{"formula": "Li7NbO6", "sg": "R3", "xc": "DFT-HSE06", "theoretical smallest direct gap [eV]": 5.61}
{"formula": "LaO(O₂)", "sg": "C2/m", "xc": "r²SCAN+rVV10", "net magnetization [Bohr magnetons per atom]": 0.0}
{"formula": "Ag₂AuSb", "sg": "I4/mmm", "xc": "DFT-r2SCAN", "net magnetization [Bohr magnetons per atom]": 0.0}
{"formula": "Ba₆IrAu", "sg": "Fdd2", "xc": "r²SCAN with the coupling to phonons", "r2SCAN Sommerfeld coefficient [mJ/(mol K²)]": 13.37}
{"formula": "MoTc₂Si (102) surface", "sg": "P4₂/mmc", "xc": "DFT-r2SCAN", "vacuum work function [eV]": 4.5}
{"formula": "HgV2O6", "sg": "C2/m", "xc": "DFT-r2SCAN", "compression modulus [GPa]": 24}
{"formula": "Th2SiH2S", "sg": "P-6m2", "xc": "DFT-r2SCAN", "net magnetization [Bohr magnetons per atom]": 0.0}
{"formula": "A-Gd₂O₃", "xc": "HSE06, on the structure from r²SCAN, of the electrons alone, at long wavelengths", "birefringence magnitude": 0.041, "index of refraction (n)": 2.034, "experiment": "Gd2O3 (C, Ia-3): refractive index 1.977 (at 589 nm)"}
{"formula": "Li₃Hf₃Ta₂Co₅Ge₅", "sg": "R3m", "case": "temperature: 600, bands: hse06, doping: 21", "xc": "Boltzmann transport at a constant relaxation time (r²SCAN's bands fitted to HSE06's, with spin-orbit coupling)", "Seebeck coefficient at 600 K and an electron concentration of 10²¹ cm⁻³ in the constant relaxation time approximation [μV K⁻¹]": -175, "conductivity effective mass m*c at 600 K for an electron concentration of 10²¹ cm⁻³ [m₀]": 2.61, "Nv*K* (n-type, n = 10²¹ cm⁻³, T = 600 K)": 1.8, "(S²σ)_max for electron doping (CRTA, τ = 10 fs, T = 600 K) [μW/(cm K²)]": 32.8, "best-axis power factor S²σ at optimal electron doping at 600 K for a relaxation time of 10 fs [μW/(cm K²)]": 46.9, "peak σS² along the most favorable axis relative to σS² along the least favorable axis at equal n-type doping (600 K)": 9.9}
{"formula": "Ag2In4Se7", "sg": "C2", "xc": "r²SCAN+rVV10", "formation energy [eV per atom]": -0.6}
{"formula": "BaCu2GeSe4", "sg": "P3121", "xc": "r²SCAN+rVV10", "net magnetization [Bohr magnetons per atom]": 0.0}
{"formula": "AgVS2", "sg": "P63/mmc", "xc": "r²SCAN+rVV10", "net magnetization [Bohr magnetons per atom]": 0.0}